Computed values

Within rev-vdW-DF2, an ordered monolayer of the carboxylic acid C12H22O2 (R-COOH → RCOO* + H*, R = undec-10-enyl, H* on a surface anion) on bare w-ZnO(10-10) (remark: not checked against measurements; a small difference, which magnifies errors) is found to have a reaction energy per additional molecule as coverage goes from 2.98 to 3.98 nm⁻² (negative if favourable) of -2.1 eV and a reaction energy per additional molecule as coverage goes from 3.98 to 4.47 nm⁻² (negative if favourable) of -2.1 eV.
Within BEEF-vdW on rev-vdW-DF2 geometries, an ordered monolayer of the alcohol C4H10O (R-OH → RO* + H*, R = butyl, H* on a surface anion) on rutile TiO<sub>2</sub>, clean (110) surface (remark: not checked against measurements; sensitive to the slab's thickness; a small difference, which magnifies errors; at one density or more, not every molecule is bonded to the surface; at one density or more, protons moved, so the layer isn't quite the equation's product) is found to have a reaction energy per additional molecule as coverage goes from 3.49 to 5.23 nm⁻² (negative if favourable) of -0.5 eV.
Within BEEF-vdW on rev-vdW-DF2 geometries, an ordered monolayer of the carboxylic acid C19H38O2 (R-COOH → RCOO* + H*, R = octadecyl, H* on a surface anion) on bare (10-10)-oriented AlN surface (remark: not checked against measurements; a small difference, which magnifies errors) is found to have a reaction energy per additional molecule as coverage goes from 2.59 to 3.24 nm⁻² (negative if favourable) of -5.8 eV and a reaction energy per additional molecule as coverage goes from 3.24 to 4.32 nm⁻² (negative if favourable) of -3.6 eV.
Within BEEF-vdW on rev-vdW-DF2 geometries, an ordered monolayer of the sulfonic acid C4H10O3S (R-SO3H → RSO3* + H*, R = butyl, H* on a surface anion) on rutile SnO<sub>2</sub>, clean (110) surface (remark: not checked against measurements; sensitive to the slab's thickness; a small difference, which magnifies errors; at one density or more, not every molecule is bonded to the surface) is found to have a reaction energy per additional molecule as coverage goes from 3.11 to 4.66 nm⁻² (negative if favourable) of -0.7 eV.
Within rev-vdW-DF2, an ordered monolayer of the aminosilane C15H35NOSi (O-H* + R-SiMe2(NMe2) → O-SiMe2R* + HNMe2, R = 11-hydroxyundecyl) on α-Al<sub>2</sub>O<sub>3</sub>(0001) hydroxylated to 15.3 bridge-bonded OH per nm² (remark: not checked against measurements; a small difference, which magnifies errors) is found to have a reaction energy per additional molecule as coverage goes from 2.04 to 2.56 nm⁻² (negative if favourable) of -1.0 eV and a reaction energy per additional molecule as coverage goes from 2.56 to 3.41 nm⁻² (negative if favourable) of 2.4 eV.
An ordered monolayer of the amine C18H39N (R-NH2 → RNH2*, R = octadecyl) on bare RuAl(110) was studied in rev-vdW-DF2 (remark: not checked against measurements; r2SCAN+rVV10's magnetism here may be an artefact; a small difference, which magnifies errors), where its reaction energy per additional molecule as coverage goes from 3.19 to 3.99 nm⁻² (negative if favourable) equals -2.0 eV and its reaction energy per additional molecule as coverage goes from 3.99 to 5.32 nm⁻² (negative if favourable) equals -2.0 eV.
An ordered monolayer of the thiol C11H25NS (R-SH → RS* + ½ H2, R = 11-aminoundecyl) on bare Ni(111) surface was studied in r²SCAN+rVV10 on rev-vdW-DF2 geometries (remark: not checked against measurements; a small difference, which magnifies errors), where its reaction energy per additional molecule as coverage goes from 3.85 to 4.81 nm⁻² (negative if favourable) equals -2.9 eV and its reaction energy per additional molecule as coverage goes from 4.81 to 5.50 nm⁻² (negative if favourable) equals -3.1 eV.
An ordered monolayer of the carboxylic acid C13H23F3O2 (R-COOH → RCOO* + ½ H2, R = 12,12,12-trifluorododecyl) on bare Ag(111) surface was studied in optB88-vdW on rev-vdW-DF2 geometries (remark: not checked against measurements; a small difference, which magnifies errors), where its reaction energy per additional molecule as coverage goes from 3.47 to 3.97 nm⁻² (negative if favourable) equals -1.9 eV and its reaction energy per additional molecule as coverage goes from 3.97 to 4.63 nm⁻² (negative if favourable) equals -1.7 eV.
An ordered monolayer of the amine C4H11N (R-NH2 → RNH2*, R = butyl) on bare Cu(110) surface was studied in optB88-vdW on rev-vdW-DF2 geometries (remark: not checked against measurements; a thicker slab binds a little more weakly; a small difference, which magnifies errors), where its reaction energy per additional molecule as coverage goes from 3.72 to 4.46 nm⁻² (negative if favourable) equals -0.7 eV and its reaction energy per additional molecule as coverage goes from 4.46 to 5.58 nm⁻² (negative if favourable) equals -1.0 eV.
An ordered monolayer of the amine C10H6F17N (R-NH2 → RNH2*, R = 1H,1H,2H,2H-perfluorodecyl) on bare Pt(111) was studied in r²SCAN+rVV10 on rev-vdW-DF2 geometries (remark: not checked against measurements; a small difference, which magnifies errors), where its reaction energy per additional molecule as coverage goes from 2.50 to 3.00 nm⁻² (negative if favourable) equals -1.9 eV and its reaction energy per additional molecule as coverage goes from 3.00 to 3.75 nm⁻² (negative if favourable) equals -1.5 eV.
Within r²SCAN+rVV10 on rev-vdW-DF2 geometries, an ordered monolayer of the carboxylic acid C19H38O2 (R-COOH → RCOO* + H*, R = octadecyl, H* on a surface anion) on clean hexagonal La<sub>2</sub>O<sub>3</sub>(0001) (remark: not checked against measurements; a small difference, which magnifies errors; at one density or more, includes a rearrangement of the surface) is found to have a reaction energy per additional molecule as coverage goes from 2.99 to 3.74 nm⁻² (negative if favourable) of -4.3 eV and a reaction energy per additional molecule as coverage goes from 3.74 to 4.99 nm⁻² (negative if favourable) of -1.7 eV.
Within optB88-vdW on rev-vdW-DF2 geometries, an ordered monolayer of the thiol C7H8S (R-SH → RS* + ½ H2, R = benzyl) on bare Al(111) surface (remark: not checked against measurements; a thicker slab binds a little more weakly; a small difference, which magnifies errors) is found to have a reaction energy per additional molecule as coverage goes from 3.63 to 4.15 nm⁻² (negative if favourable) of -1.6 eV and a reaction energy per additional molecule as coverage goes from 4.15 to 4.84 nm⁻² (negative if favourable) of -1.7 eV.
An ordered monolayer of the amine C6H7N (R-NH2 → RNH2*, R = phenyl) on bare RuO2(110) was studied in rev-vdW-DF2 (remark: not checked against measurements; r2SCAN+rVV10's magnetism here may be an artefact; a small difference, which magnifies errors; at one density or more, without spin, though the layer may be magnetic), where its reaction energy per additional molecule as coverage goes from 2.55 to 3.40 nm⁻² (negative if favourable) equals -1.4 eV and its reaction energy per additional molecule as coverage goes from 3.40 to 5.10 nm⁻² (negative if favourable) equals -0.2 eV.
Within BEEF-vdW on rev-vdW-DF2 geometries, an ordered monolayer of the thiol C6H6S (R-SH → RS* + H*, R = phenyl, H* on a surface anion) on rutile GeO<sub>2</sub>, clean (110) surface (remark: not checked against measurements; sensitive to the slab's thickness; a small difference, which magnifies errors; at one density or more, not every molecule is bonded to the surface; at one density or more, protons moved, so the layer isn't quite the equation's product) is found to have a reaction energy per additional molecule as coverage goes from 3.74 to 4.20 nm⁻² (negative if favourable) of -2.7 eV.